Calculated properties

amorphous SiO$_{2}$ film surface with an areal OH density of 4.1/nm², reaction O-H* + Ru(EtCp)2 → O-Ru(EtCp)* + EtCpH (Ru(EtCp)2 = bis(ethylcyclopentadienyl)ruthenium) at a full inhibitor layer of pivalic acid (bound by tBuCOOH + OH* → C5H9O2* + H2O; 2.8 per nm²), less one molecule per cell,, 1.45 nm² supercell
functional: HSE06-D3(BJ)//r²SCAN+rVV10
remark: not checked against measurements; one patch of a glass that a learned potential made; the separated products may be too high; the slab has a lower form
ΔE$_{r}$ for non-interacting reactants going to non-interacting products: 1.95 eV

otherwise clean Si(001) 2×1 surface with one Ge atom in the nearest equivalent outermost-layer site not bonded to the site, reaction SiH2Cl* → SiH2* + Cl* (decomposition of an adsorbed fragment; the group's Cl moves to a surface Si atom that is three or more bonds from its site, and its Si atom bonds to a surface Si atom that is two bonds from its site) at the two atoms of one dimer (Si-SiH2Cl and Si-Cl), 2.36 nm² surface cell
functional: rev-vdW-DF2//r²SCAN+rVV10
remark: r2SCAN+rVV10 missed its lab check on barriers; the path was followed in a higher electronic state
energy barrier: 0.66 eV
activation energy of the reverse reaction: 1.06 eV

clean CoSi$_{2}$(111) terminated by a Si-Co-Si trilayer, H2 adsorbed, cell footprint 1.10 nm², gas pressure set to 10 Pa
functional: transition-state theory on rev-vdW-DF2//r²SCAN+rVV10
remark: not checked against measurements
log10(equilibrium coverage) of the molecularly adsorbed species at 250 °C, as a fraction of sites and with reactions neglected: -6.0

wurtzite GaN (space group P63mc), Co on Ga's site, net spin 4 μB at charge 0 and 3 μB at charge -1
functional: HISS
remark: this method missed its lab check
transition level ε(0/-) measured from the VBM: 1.51 eV
transition level ε(0/-) measured down from the CBM: 2.55 eV

dissociative electron ionisation of an isolated BFI$_{2}$ molecule giving neutral BI$_{2}$, F⁺ and 2 outgoing electrons
functional: B2GP-PLYP-D3(BJ)//ωB97X-D3(BJ)
remark: not checked against measurements
thermochemical reaction threshold ΔE(0 K): 24.20 eV

clean (110) facet of Mo, reaction Ru(dmpd)2 → C14H21Ru* + H* (by C-H scission; Ru(dmpd)2 = bis(2,4-dimethylpentadienyl)ruthenium), cell footprint 1.12 nm², gas pressure set to 10 Pa
functional: transition-state theory on optB88-vdW//r²SCAN+rVV10
remark: r2SCAN+rVV10 missed its lab check on sticking probabilities
log10(k$_{rev}$/s⁻¹) at 250 °C: -2.3
log10 of the probability of reaction per gas-surface collision at 250 °C: 0.0

monoclinic (P21/c) ZrO2, clamped to the polar phase's (011) plane at +1% biaxial strain, in its own lowest orientation
functional: r²SCAN+rVV10
Z*(Zr), mean: 5.33 e
Z*(O), mean: -2.66 e

V5SiB2 (space group I4/mcm), r2SCAN structure
functional: HSE06
average Fermi velocity: 4.21 ×10⁵ m/s

cubic RhAl (space group No. 221), Mn substituting for Rh at the (110) antiphase boundary, 1/2[1$\bar{1}$1] shift, after a sideways translation away from the ideal geometry
functional: r²SCAN
Bader charge of Mn at the site nearest the fault plane: 0.06 e
nearest-neighbor distance of Mn on the site nearest the fault plane: 2.62 Å
QTAIM charge of Mn at a site remote from the fault: -0.48 e
Mn nearest-neighbour distance far from the fault plane: 2.579 Å
V$_{rel}$ (far from the fault): 0.6 Å³

ZnO, Ag at the Zn position, charge +1, spin 1, about Cs symmetry, nucleus: O with 3 Zn at 1.95 to 2.00 Å and 1 Ag at 2.09 Å, 2.09 Å from the atom with the most spin, mean of 2 alike
functional: r²SCAN on HSE06 geometries
quadrupolar coupling constant χ of oxygen-17: -1.80 MHz
site spin magnetisation (Voronoi-cell integration): 0.179 electrons

the 180° domain wall on (11-20) in wurtzite ZnSe, the armchair inversion boundary, at -3% biaxial strain across the polar axis
functional: r²SCAN+rVV10
remark: not checked against measurements
DW energy: 225.1 mJ/m²
energy barrier for domain-wall motion by one step, per unit area: 149.5 mJ/m²
activationless field for motion of the whole domain wall at 0 K: 27 MV/cm
ΔP across the domain wall: 126.1 μC cm⁻²

O-doped rock-salt (Fm3̄m) Al$_{0.83}$Sc$_{0.17}$N with 6.25% O on the anion sublattice and 2.08% charge-compensating vacancies on the cation sublattice, unstressed, disorder represented by a single Al$_{39}$Sc$_{8}$N$_{45}$O$_{3}$ quasirandom cell
functional: HSE06 on r²SCAN+rVV10 geometries
remark: not checked against measurements
valence band top measured from that of the wurtzite phase, using anion alignment: 0.68 eV
ΔE$_{c}$ relative to wurtzite (anion-aligned): -0.73 eV

disordered A1 (fcc) phase of Cu$_{0.917}$Pd$_{0.083}$
functional: r²SCAN
average Bader charge of Cu: 0.03 e
average Bader charge of Pd: -0.38 e

cubic Al (space group No. 225), decohesion at a (111) layer of indium atoms substituting for aluminum, In areal density 3.63 nm⁻², i.e. 1 per 4 in-plane primitive cells, uncharged cell, interlayer spacing 2.30 Å at the cut
functional: PBEsol on rescaled r²SCAN geometries
remark: not checked against measurements
ideal work of separation to form two relaxed surfaces: 1.518 J/m²

gas-phase dissociative ionization e⁻ + AuCl(PMe3) → Au(PMe3) + Cl⁺ + 2 e⁻
functional: ωB97M-V//ωB97X-D3(BJ)
remark: not checked against measurements
thermochemical reaction threshold ΔE(0 K): 17.70 eV

wurtzite GaN with Lu on 33.3% of the cation sites, (0001) film at +3% biaxial strain, one quasi-random Ga32Lu16N48 cell
functional: r²SCAN+rVV10
remark: not checked against measurements
ε$_{11}$^S (static, ⊥ c): 11.37
ε$_{33}$^S (static): 15.29